Calculated properties

[GGA-PBEsol] AgInMg2Se4 (I-42m): harmonic mean of the directional hole effective masses = 0.326 m0, arithmetic mean of the Voigt and Reuss shear moduli = 14.20 GPa, E_VRH = 38.92 GPa, stiffness matrix element C11 = 62.26 GPa, stiffness matrix element C12 = 46.03 GPa
[GGA-PBEsol] BBrCd2ClCsO3 (R3): harmonic mean of the directional hole effective masses = 2.119 m0, arithmetic mean of the Voigt and Reuss shear moduli = 7.81 GPa, E_VRH = 21.21 GPa, stiffness matrix element C11 = 56.63 GPa, stiffness matrix element C12 = 25.36 GPa
[r²SCAN] BGa2N5Y2 (Imm2): harmonic mean of the directional hole effective masses = 1.018 m0
[GGA-PBEsol] potassium tellurite (P321): harmonic mean of the directional hole effective masses = 2.781 m0, arithmetic mean of the Voigt and Reuss shear moduli = 11.58 GPa, E_VRH = 30.09 GPa, stiffness matrix element C11 = 50.19 GPa, stiffness matrix element C12 = 23.39 GPa
[rVV10] Al4H4SSe3 (P1) (remark: doubtful): harmonic mean of the directional hole effective masses = 2.122 m0
[DFT-LDA] BeCd5S4Se2 (Pmm2): harmonic mean of the directional hole effective masses = 0.274 m0
[GGA-PBEsol] Cd2Hg2MgS5 (Imm2): harmonic mean of the directional hole effective masses = 0.255 m0, arithmetic mean of the Voigt and Reuss shear moduli = 16.90 GPa, E_VRH = 46.34 GPa, Poisson's ratio (Voigt–Reuss–Hill average) = 0.371, polycrystalline longitudinal sound velocity = 3.876 km s⁻¹
[DFT-LDA] KNaO6Zr2 (Cm) (remark: doubtful): harmonic mean of the directional hole effective masses = 4.839 m0
[GGA-PBEsol] K4O3Pd2S3 (Cm) (remark: doubtful): harmonic mean of the directional hole effective masses = 2.974 m0
[GGA-PBEsol] AuNaSe2Sr (P2/c): harmonic mean of the directional hole effective masses = 0.627 m0, arithmetic mean of the Voigt and Reuss shear moduli = 13.92 GPa, E_VRH = 36.78 GPa, Poisson's ratio (Voigt–Reuss–Hill average) = 0.321, polycrystalline longitudinal sound velocity = 3.020 km s⁻¹
[r²SCAN] ClCsO6Pd (P312) (remark: doubtful: two programs disagree under PBEsol): harmonic mean of the directional hole effective masses = 3.925 m0
[r²SCAN] Al2Na2S3Se (C2) (remark: doubtful): harmonic mean of the directional hole effective masses = 1.738 m0
[rMGGAC] CaClO6Rh (P312): harmonic mean of the directional hole effective masses = 2.276 m0
[GGA-PBEsol] InSb2O4Br (P4/mmm): harmonic mean of the directional hole effective masses = 0.698 m0, arithmetic mean of the Voigt and Reuss shear moduli = 41.32 GPa, E_VRH = 106.2 GPa, stiffness matrix element C11 = 179.5 GPa, stiffness matrix element C12 = 118.7 GPa
[r2SCAN+D3(BJ)] Au2Ga2SSe3 (Pm): harmonic mean of the directional hole effective masses = 0.463 m0
[rSCAN] In3AlO6 (P-6m2) (remark: doubtful): harmonic mean of the directional hole effective masses = 4.858 m0
[BEEF-vdW] CaGe3S4 (Pm): harmonic mean of the directional hole effective masses = 0.380 m0
[BLYP] Bi2LaNaO6 (R3): harmonic mean of the directional hole effective masses = 1.475 m0
[vdW-DF3-opt1] HI2K (I4/mcm): harmonic mean of the directional hole effective masses = 0.706 m0, arithmetic mean of the Voigt and Reuss shear moduli = 6.86 GPa, E_VRH = 17.66 GPa, stiffness matrix element C11 = 28.05 GPa, stiffness matrix element C12 = 14.05 GPa
[r²SCAN] YInGa2N4 (P3m1): harmonic mean of the directional hole effective masses = 0.689 m0
[WC] Cd2GaNaO4 (I-42m) (remark: doubtful: it relaxed to a cell whose proportions differ from the given one's by over 8%): harmonic mean of the directional hole effective masses = 0.544 m0, arithmetic mean of the Voigt and Reuss shear moduli = 19.21 GPa, E_VRH = 52.71 GPa, stiffness matrix element C11 = 148.4 GPa, stiffness matrix element C12 = 77.68 GPa, stiffness matrix element C13 = 78.08 GPa
[SG4] NaAg3Cl2I2 (C2): harmonic mean of the directional hole effective masses = 0.787 m0
[DFT-LDA] BiCsSTe (R3m) (remark: doubtful): harmonic mean of the directional hole effective masses = 0.571 m0
[vdW-DF3-opt1] YNbO4 (F-43m) (remark: doubtful): harmonic mean of the directional hole effective masses = 2.217 m0